ThGa2 (I41/amd) / r²SCAN / line resistivity at 8 nm linewidth and 300 K (square cross-section, r2SCAN) 123.2 μΩ·cm
Ba3Te2O9 (P6_3/mmc, No. 194) / HSE06 / computed E_gap 4.71 eV
Ni2YGe2 (I4/mmm, No. 139) / r²SCAN+rVV10, from the optical spectrum / ħω_p (Drude) 4.99 eV
Ag2Sr3 (R-3, No. 148) / r²SCAN+rVV10 / highest Drude plasma frequency along any direction 2.77 eV / largest minus smallest principal plasma frequency 0.62 eV
CsAsSe2 (Cm, No. 8) / HSE06 / enthalpy of formation -0.67 eV atom⁻¹
IrMgLiH6 (F-43m, No. 216), spin-paired calculation / r²SCAN / enthalpy of formation -0.49 eV atom⁻¹
ZrTeCl2 (Imm2) / r²SCAN+D4 / ρ 4.02 g/cm³ / density of states at the Fermi energy 0.284 per eV per atom
ReTiCsN4 (P6_3, No. 173), temperature: 300 / Boltzmann equation in PET-OMAD, on a structure that the potential relaxed and DFT didn't / relative coherence contribution to the lattice thermal conductivity at 300 K (BTE, machine-learned potential) 18 % / Γ_4ph/Γ_total of heat-carrying modes (300 K, BTE, ML potential) 22 % / MFP below which phonons contribute 50% of κ_lat at 300 K (ML potential, BTE) 4.6 nm
AuTlSe (Cmcm, No. 63) / r²SCAN+rVV10 / net spin moment 0.00 μB per atom
PbSeF6 (R-3, No. 148) / r²SCAN / computed E_gap 3.84 eV
AuKF2 (R-3m, No. 166) / r²SCAN / Fröhlich electron–LO-phonon coupling constant α for the conduction band 2.98 / electron Fröhlich polaron binding energy E_pol 95.4 meV / average LO phonon energy 31 meV / optical dielectric constant entering the Fröhlich polaron model 2.62 / static dielectric constant used in the polaron calculation 4.0
Zr3AuN (I4/mcm) / r²SCAN+rVV10 / computed E_gap 0.00 eV